Calculated properties

| formula | case | method | remark | result |
|---|---|---|---|---|
| melt-quenched amorphous InGaZnO<sub>4</sub> (quench rate 270 K/ps) | In atom (bonded to 6 O at 2.09 to 2.59 Å), quenched structure 2, no defects | LAK on r2SCAN geometries | such values missed their lab check, which had only other elements; a learned potential made the glass; the sign means little, as η is near 1 | ¹¹⁵In nuclear quadrupole coupling constant (C_Q) -237 MHz |
| amorphous multicomponent oxide with In, Ga and Zn cations in a mole ratio of 3:1:1 | In atom (bonded to 5 O; 3.62 Å from the defect) at an O vacancy (charge 0; the missing O was bonded to 3 In; nearest metals In at 1.7 Å, In at 2.0 Å, In at 2.6 Å, Zn at 3.3 Å and In at 3.6 Å) | r2SCAN meta-GGA | such values missed their lab check, which had only other elements; a learned potential made the glass | ¹¹⁵In nuclear quadrupole coupling constant (C_Q) -267 MHz; asymmetry parameter η of the electric field gradient tensor 0.62 |
| amorphous multicomponent oxide with In, Ga and Zn cations in a mole ratio of 1:1:2 | In atom (bonded to 6 O; 2.53 Å from the defect) at an O vacancy (charge +2; the missing O was bonded to 2 In and 2 Zn; nearest metals In at 2.0 Å, Zn at 2.4 Å, In at 2.5 Å, Zn at 3.2 Å and Zn at 3.3 Å) | HSE06 on r2SCAN geometries | such values missed their lab check, which had only other elements; a learned potential made the glass; includes a lasting rearrangement of the glass | ¹¹⁵In nuclear quadrupole coupling constant (C_Q) 246 MHz |
| amorphous-phase In<sub>2</sub>O<sub>3</sub> | In atom (bonded to 5 O; 3.35 Å from the defect) at an O vacancy (charge 0; the missing O was bonded to 3 In; nearest metals In at 1.7 Å, In at 2.1 Å, In at 2.3 Å, In at 3.3 Å and In at 4.0 Å) | HSE06 on r2SCAN geometries | such values missed their lab check, which had only other elements; a learned potential made the glass; the structure isn't a minimum in HSE06; it may ionize in a larger cell | ¹¹⁵In nuclear quadrupole coupling constant (C_Q) 199 MHz |
| a-In-Ga-O (cation ratio In:Ga = 1:1) | In atom (with a share of the trapped electrons; neighbours O at 2.24, 2.30, 2.51 and 2.54 Å; nearest metal Ga at 3.23 Å; 3.88 Å from the defect) at interstitial H (charge -1; as a hydroxyl; nearest metals Ga at 2.4 Å, In at 2.6 Å, In at 2.7 Å, Ga at 2.8 Å and Ga at 2.9 Å) | LAK on r2SCAN geometries | such values missed their lab check, which had only other elements; a learned potential made the glass; the structure isn't a minimum in HSE06; metals trap two of the electrons, and in HSE06 such forms are almost never as stable as charge +1; includes a lasting rearrangement of the glass; the sign means little, as η is near 1 | ¹¹⁵In nuclear quadrupole coupling constant (C_Q) 284 MHz; asymmetry parameter η of the electric field gradient tensor 0.93 |
| amorphous multicomponent oxide with In, Ga and Zn cations in a mole ratio of 2:1:1 | In atom (bonded to 5 O at 2.04 to 2.36 Å), quenched structure 4, no defects | HSE06 on r2SCAN geometries | such values missed their lab check, which had only other elements; a learned potential made the glass | ¹¹⁵In nuclear quadrupole coupling constant (C_Q) -346 MHz |
| amorphous multicomponent oxide with In, Ga and Zn cations in a mole ratio of 5:1:3 | In atom (bonded to 6 O; 3.95 Å from the defect) at an O vacancy holding one H (charge -1; as H on metal; the missing O was bonded to 2 In, 1 Ga and 1 Zn; nearest metals In at 1.8 Å, In at 1.9 Å, In at 2.7 Å, In at 3.3 Å and Ga at 3.6 Å) | r2SCAN meta-GGA | such values missed their lab check, which had only other elements; a learned potential made the glass; it may ionize in a larger cell; metals trap two of the electrons, and in HSE06 such forms are almost never as stable as charge +1 | ¹¹⁵In nuclear quadrupole coupling constant (C_Q) -232 MHz; asymmetry parameter η of the electric field gradient tensor 0.38 |
| amorphous In-Ga oxide (In:Ga = 3:1) | In atom (bonded to 6 O; 2.89 Å from the defect) at an O vacancy holding two H (charge +2; as one H on metal and a hydroxyl; the missing O was bonded to 1 In and 2 Ga; nearest metals In at 1.8 Å, Ga at 1.8 Å, Ga at 2.7 Å, Ga at 2.9 Å and Ga at 3.5 Å) | LAK on r2SCAN geometries | such values missed their lab check, which had only other elements; a learned potential made the glass | ¹¹⁵In nuclear quadrupole coupling constant (C_Q) -114 MHz |
| amorphous multicomponent oxide with In, Ga and Zn cations in a mole ratio of 3:1:2 | In atom (bonded to 5 O at 2.11 to 2.21 Å), quenched structure 5, no defects | HSE06 on r2SCAN geometries | such values missed their lab check, which had only other elements; a learned potential made the glass | ¹¹⁵In nuclear quadrupole coupling constant (C_Q) 160 MHz |
| amorphous multicomponent oxide with In, Ga and Zn cations in a mole ratio of 4:1:1 | In atom (bonded to 5 O at 2.07 to 2.26 Å), quenched structure 4, no defects | HSE06 on r2SCAN geometries | such values missed their lab check, which had only other elements; a learned potential made the glass | ¹¹⁵In nuclear quadrupole coupling constant (C_Q) -204 MHz |
| amorphous multicomponent oxide with In, Ga and Zn cations in a mole ratio of 4:2:3 | In atom (bonded to 5 O; 3.96 Å from the defect) at an O vacancy holding one H (charge -1; as H on metal; the missing O was bonded to 2 In and 1 Ga; nearest metals In at 1.9 Å, In at 2.1 Å, Ga at 2.9 Å, In at 3.1 Å and Ga at 3.2 Å) | HSE06 on r2SCAN geometries | such values missed their lab check, which had only other elements; a learned potential made the glass; it may ionize in a larger cell; metals trap two of the electrons, and in HSE06 such forms are almost never as stable as charge +1; includes a lasting rearrangement of the glass; the sign means little, as η is near 1 | ¹¹⁵In nuclear quadrupole coupling constant (C_Q) 160 MHz |
| amorphous multicomponent oxide with In, Ga and Zn cations in a mole ratio of 1:2:1 | In atom (bonded to 6 O at 2.05 to 2.47 Å), quenched structure 4, no defects | LAK on r2SCAN geometries | such values missed their lab check, which had only other elements; a learned potential made the glass; the sign means little, as η is near 1 | ¹¹⁵In nuclear quadrupole coupling constant (C_Q) -161 MHz |